DFT results

r²SCAN gives Y₃Ni₂Ag₃ (P6̄2m) (+1% biaxial strain parallel to (0001)) a volume of 20.5 Å³ per atom.